Calculations on zinc blende GaN with Mg on 12.5% of the cation sites and Mo on 4.17% of the cation sites (stress-free, one quasi-random Ga40Mg6Mo2N48 cell) with r2SCAN meta-GGA (remark: not checked against measurements) yield an energy relative to the wurtzite phase of 18.5 meV per formula unit.

Calculations on layered hexagonal Al0.67Sc0.33N with its layers held flat and P on 4.17% of the anion sites (relaxed lattice parameters and positions (zero stress), one Al32Sc16P2N46 SQS, no configurational averaging) with r2SCAN meta-GGA (remark: not checked against measurements) yield an energy relative to the wurtzite phase of 159.3 meV per formula unit.

Calculations on NaCl-type Al0.75Sc0.25N with 4.17% Mg and 4.17% Hf substitution on the cation sublattice (relaxed lattice parameters and positions (zero stress), one Al32Sc12Hf2Mg2N48 SQS, no configurational averaging) with DFT-LDA (remark: the same calculation in r2SCAN+rVV10 missed its lab check) yield an energy relative to the wurtzite phase of 21.7 meV per formula unit.

Calculations on rock salt Zn0.67Mg0.33O with S on 8.33% of the anion sites (relaxed lattice parameters and positions (zero stress), one Zn32Mg16O44S4 SQS, no configurational averaging) with r2SCAN meta-GGA (remark: the same calculation in r2SCAN+rVV10 missed its lab check) yield an energy relative to the wurtzite phase of 157.1 meV per formula unit.

Calculations on B3-type ZnO with cation-site occupancies of 4.17% Na and 4.17% Y (relaxed lattice parameters and positions (zero stress), one Zn44Na2Y2O48 SQS, no configurational averaging) with r2SCAN+rVV10 (remark: not checked against measurements) yield an energy relative to the wurtzite phase of 34.0 meV per formula unit.

Calculations on layered hexagonal (held flat) AlN with Mg on 25% of the cation sites and Hf on 25% of the cation sites, with the dopants confined to every second basal plane (σ = 0, Al24Mg12Hf12N48 supercell) with DFT (PBEsol) (remark: not checked against measurements) yield an energy relative to the wurtzite phase of 28.4 meV per formula unit.

Calculations on zinc blende GaN with Sr on 12.5% of the cation sites and Ge on 12.5% of the cation sites (stress-free, one quasi-random Ga36Sr6Ge6N48 cell) with r2SCAN+rVV10 (remark: not checked against measurements) yield an energy relative to the wurtzite phase of 5.3 meV per formula unit.

Calculations on B3-type AlN with cation-site occupancies of 8.33% Zn and 8.33% Sn (relaxed lattice parameters and positions (zero stress), one Al40Zn4Sn4N48 SQS, no configurational averaging) with r2SCAN meta-GGA (remark: not checked against measurements) yield an energy relative to the wurtzite phase of 20.1 meV per formula unit.

With DFT-LDA, we obtain for rock salt GaN with P on 2.08% of the anion sites (σ = 0, Ga48PN47 supercell) (remark: the same calculation in r2SCAN+rVV10 missed its lab check) an energy relative to the wurtzite phase of 897.4 meV per formula unit.

Calculations on NaCl-type AlN with 12.5% Sr and 12.5% Hf substitution on the cation sublattice (relaxed lattice parameters and positions (zero stress), one Al36Sr6Hf6N48 SQS, no configurational averaging) with DFT-LDA (remark: the same calculation in r2SCAN+rVV10 missed its lab check) yield an energy relative to the wurtzite phase of 252.6 meV per formula unit.

Calculations on layered hexagonal (held flat) ZnO with Li on 16.7% of the cation sites and In on 16.7% of the cation sites (stress-free, one quasi-random Zn32Li8In8O48 cell) with DFT (PBEsol) (remark: not checked against measurements) yield an energy relative to the wurtzite phase of 55.6 meV per formula unit.

With DFT-LDA, we obtain for layered hexagonal AlN co-doped with 4.17 cat% Be and 4.17 cat% Zr, held flat (relaxed lattice parameters and positions (zero stress), one Al44Be2Zr2N48 SQS, no configurational averaging) (remark: not checked against measurements) an energy relative to the wurtzite phase of 164.1 meV per formula unit.

With DFT (PBEsol), we obtain for NaCl-type AlN with 8.33% Ca and 8.33% Sn substitution on the cation sublattice (relaxed lattice parameters and positions (zero stress), one Al40Ca4Sn4N48 SQS, no configurational averaging) (remark: the same calculation in r2SCAN+rVV10 missed its lab check) an energy relative to the wurtzite phase of 250.2 meV per formula unit.

Calculations on zinc blende AlN doped with 25% Y on the cation sites (relaxed lattice parameters and positions (zero stress), one Al36Y12N48 SQS, no configurational averaging) with r2SCAN+rVV10 (remark: not checked against measurements) yield an energy relative to the wurtzite phase of 14.7 meV per formula unit.

Calculations on Be-substituted Zn0.67Mg0.33O in the layered hexagonal phase, kept flat, with Be at 4.17% cation-site occupancy (relaxed lattice parameters and positions (zero stress), one Zn30Mg16Be2O48 SQS, no configurational averaging) with DFT-LDA (remark: not checked against measurements) yield an energy relative to the wurtzite phase of 65.7 meV per formula unit.

Calculations on layered hexagonal GaN co-doped with 4.17 cat% Li and 4.17 cat% P, held flat (relaxed lattice parameters and positions (zero stress), one Ga44Li2P2N48 SQS, no configurational averaging) with HSE06 on r2SCAN+rVV10 geometries (remark: not checked against measurements) yield an energy relative to the wurtzite phase of 460.2 meV per formula unit.

Calculations on layered hexagonal ZnO co-doped with 25 cat% Li and 25 cat% Al, held flat (relaxed lattice parameters and positions (zero stress), one Zn24Li12Al12O48 SQS, no configurational averaging) with DFT (PBEsol) (remark: not checked against measurements) yield an energy relative to the wurtzite phase of 54.5 meV per formula unit.

With DFT-LDA, we obtain for B3-type GaN with cation-site occupancies of 16.7% Li and 16.7% Nb (relaxed lattice parameters and positions (zero stress), one Ga32Li8Nb8N48 SQS, no configurational averaging) (remark: not checked against measurements) an energy relative to the wurtzite phase of -17.6 meV per formula unit.

With DFT-LDA, we obtain for rock salt ZnO with Ce on 4.17% of the cation sites and compensating vacancies on 4.17% of the cation sites (stress-free, one quasi-random Zn44Ce2O48 cell) (remark: the same calculation in r2SCAN+rVV10 missed its lab check) an energy relative to the wurtzite phase of 172.4 meV per formula unit.

With r2SCAN+rVV10, we obtain for zb-AlN with 18.8% of the cations replaced by Be and 6.25% of the N sites left vacant for charge compensation (relaxed lattice parameters and positions (zero stress), one Al39Be9N45 SQS, no configurational averaging) (remark: not checked against measurements) an energy relative to the wurtzite phase of 104.1 meV per formula unit.

Calculations on B3-type GaN with cation-site occupancies of 12.5% Li and 12.5% Ta (relaxed lattice parameters and positions (zero stress), one Ga36Li6Ta6N48 SQS, no configurational averaging) with DFT-LDA (remark: not checked against measurements) yield an energy relative to the wurtzite phase of -47.1 meV per formula unit.

Calculations on NaCl-type AlN with 12.5% In and 12.5% Gd substitution on the cation sublattice (relaxed lattice parameters and positions (zero stress), one Al36In6Gd6N48 SQS, no configurational averaging) with DFT-LDA (remark: the same calculation in r2SCAN+rVV10 missed its lab check) yield an energy relative to the wurtzite phase of 352.9 meV per formula unit.

Calculations on cation-anion co-doped bulk Al0.67Sc0.33N in the graphite-like hexagonal phase (sheets held planar, Ti replacing 8.33% of cations and C replacing 8.33% of anions) (relaxed lattice parameters and positions (zero stress), one Al28Sc16Ti4C4N44 SQS, no configurational averaging) with DFT-LDA (remark: not checked against measurements) yield an energy relative to the wurtzite phase of 18.0 meV per formula unit.

Calculations on B3-type AlN with cation-site occupancies of 8.33% In and 8.33% Y (relaxed lattice parameters and positions (zero stress), one Al40In4Y4N48 SQS, no configurational averaging) with DFT (PBEsol) (remark: not checked against measurements) yield an energy relative to the wurtzite phase of 48.2 meV per formula unit.